DFT results

AgCuSc2Te4 (space group R3m), temperature: 900, bands: hse06, carriers: electrons, doping: 19 | AMSET without the carriers' screening of phonons (r²SCAN's bands fitted to HSE06's, with spin-orbit coupling) | thermoelectric power from AMSET for 10¹⁹ electrons/cm³ at 900 K -462 μV/K | peak n-type thermoelectric power factor S²σ at 900 K from AMSET 26.9 μW/(cm K²) | maximum n-type power factor along the best axis at 900 K (AMSET) 39.3 μW/(cm K²) | AMSET peak σS² along the most favourable axis divided by σS² along the least favourable axis at equal n-type doping and 900 K 13.7 | peak dimensionless figure of merit for electron carriers at 900 K with an assumed phonon thermal conductivity κ_ph 1.29
Mg4N6Sr3Zn2 (space group C2/m) | r2SCAN | density ρ 4.55 g/cm^3 | formation energy ΔE_cp relative to the most competing phases 47 meV/atom | cohesive energy E_c 3.66 eV/atom
AlGeLaO6Sr (space group F-43m) | HSE06 | computed minimum vertical gap between the valence and conduction bands 5.33 eV | computed E_g (with SOC) 5.32 eV | density ρ 6.44 g/cm^3 | formation energy ΔE_cp relative to the most competing phases 57 meV/atom
LiAlO2 (space group I-42d) | DD-r²SCANH | DD-r²SCANH direct–fundamental gap difference E_g,dir − E_g 0.18 eV
TlZn11 (space group I41/amd) | r2SCAN | magnetization M 0.00 μB/atom
CoNi7Si8 (space group P-1) | r²SCAN, harmonic | highest frequency in the r²SCAN phonon dispersion 423 cm^-1 | r2SCAN frequency of the softest cell-doubling mode (imaginary shown as negative) 80 cm^-1 | r2SCAN upper-to-lower edge frequency ratio of the lowest phonon band gap (1 if no gap) 1.00
Ga2In2SnTe4 (space group C2), temperature: 600, bands: hse06, carriers: electrons, doping: 19 | AMSET without the carriers' screening of phonons (r²SCAN's bands fitted to HSE06's, with spin-orbit coupling) | fraction of electron scattering due to polar phonons in the pure crystal at 600 K 91 % | intrinsic electron–polar-phonon scattering rate at 600 K 35.3 per ps | electrical conductivity at an electron concentration of 10¹⁹ cm⁻³ and 600 K (AMSET) 283 S/cm | thermoelectric power from AMSET for 10¹⁹ electrons/cm³ at 600 K -202 μV/K
Al2MgSc (space group P42/mmc) | r2SCAN | 300 K resistivity of 8-nm-wide square nanowires from r2SCAN, corrected for spin-orbit interaction where applicable 25.4 uOhm cm | Drude relaxation time at 300 K (r2SCAN, with any spin-orbit correction) 22.2 fs | electrical resistivity due to phonon scattering at 77 K in the Ziman approximation, using r2SCAN with any correction for spin-orbit interaction 0.99 uOhm cm | Drude plasma frequency from r2SCAN, SOC-corrected where applicable 4.67 eV | temperature coefficient of the phonon-limited resistivity at 300 K (r2SCAN, with any spin-orbit correction) 0.393 % per K | resistivity along the most resistive direction divided by that along the least resistive (r²SCAN, any spin-orbit correction included) 1.27